Calculated properties

FePt$_{3}$Ni$_{2}$ (space group P4/mmm, no. 123) was studied in r²SCAN, where its N(E) within ~0.4 eV of E$_{F}$ equals 0.926 states/eV per atom, its spin polarisation of the electronic states near the Fermi level equals -57.85 % and its maximum atom-resolved spin moment equals 3.204 μB. Within PBE, Ni$_{4}$Co$_{3}$Pt (space group P4/mmm, no. 123) is found to have a N(E) within ~0.4 eV of E$_{F}$ of 1.274 states/eV per atom, a spin polarisation of the electronic states near the Fermi level of -65.41 % and a maximum atom-resolved spin moment of 1.802 μB. Within vdW-DF-cx, Ge substituting for Si (Ge$_{Si}$) (5-fold site) in LaIrSi$_{3}$ (space group I4mm, no. 107) (sublattice concentration 1/15) is found to have a N(E) within ~0.4 eV of E$_{F}$ of 0.317 states/eV per atom. Within LDA, Au substituting for Ru (Au$_{Ru}$) (next to 3 Cu, 3 Mo and 6 Ru) in MoRu$_{3}$Cu$_{2}$ (space group P$\bar{6}$m2, no. 187) (x_Au = 16.7%) is found to have a N(E) within ~0.4 eV of E$_{F}$ of 0.936 states/eV per atom. Within r2SCAN+SOC, TaMo3Se8 (space group Cm) is found to have a N(E) within ~0.4 eV of E$_{F}$ of 0.304 states/eV per atom. TaSi2 (space group P3112) was studied in PW91, where its N(E) within ~0.4 eV of E$_{F}$ equals 0.305 states/eV per atom. Sb substituting for Ge (Sb$_{Ge}$) (next to 4 Si) in ordered Si$_{0.5}$Ge$_{0.4}$Sn$_{0.1}$ (space group R3m, no. 160) (x_Sb = 8.33%) was studied in PBEsol, where its N(E) within ~0.4 eV of E$_{F}$ equals 0.184 states/eV per atom. Within PBEsol, Sn substituting for Sb (Sn$_{Sb}$) (13-fold site) in Co$_{3}$Ag$_{3}$Sb$_{2}$ (space group P4mm, no. 99) (x_Sn = 25%) is found to have a N(E) within ~0.4 eV of E$_{F}$ of 0.889 states/eV per atom, a spin polarisation of the electronic states near the Fermi level of -44.87 %, a total spin moment m$_{s}$ of the cell of 7.505 μB and a maximum atom-resolved spin moment of 1.587 μB. Hf2Se3Te (space group P3m1) was studied in PBE+D3(BJ), where its N(E) within ~0.4 eV of E$_{F}$ equals 0.174 states/eV per atom. Si$_{6}$C$_{3}$SnGe$_{2}$ (space group Cm, no. 8) was studied in PBE+D3, where its N(E) within ~0.4 eV of E$_{F}$ equals 0.082 states/eV per atom. Within PBEsol, YTiZr$_{2}$ (space group P3m1, no. 156) is found to have a N(E) within ~0.4 eV of E$_{F}$ of 1.336 states/eV per atom. A neutral Al vacancy (V$_{Al}$) in GaAlNAs (space group P3m1, no. 156) (supercell size: 36 atoms) was studied in PBE, where its N(E) within ~0.4 eV of E$_{F}$ equals 0.132 states/eV per atom.